Calculated properties

| compound | case | theory | remark | result |
|---|---|---|---|---|
| CdTe | Te_Cd center, charge 0, atom: Cd with 4 Te at 2.76 to 2.88 Å, 4.6 Å from the defect | PBEsol ΔSCF on r2SCAN geometries | such values missed their lab check, which had only other elements | Cd 3d BE shift vs. pristine crystal -0.17 eV |
| GaP | (Cd_Ga–Te_P) defect complex, charge 0, atom: Cd with 3 P at 2.46 Å and 1 Te at 2.78 Å, part of the defect | PBEsol ΔSCF on r2SCAN geometries | such values missed their lab check, which had only other elements; one k-point can split like atoms by about 0.3 eV | Cd 3d core-level binding energy shift relative to substitutional Cd on the Ga site in charge state -1 0.51 eV |
| GaN | (Cd_Ga–Ge_Ga) defect complex, charge 0, atom: Cd with 4 N at 2.17 to 2.22 Å, part of the defect | PBEsol ΔSCF on r2SCAN geometries | such values missed their lab check, which had only other elements | Cd 3d core-level binding energy shift relative to substitutional Cd on the Ga site in charge state -1 0.46 eV |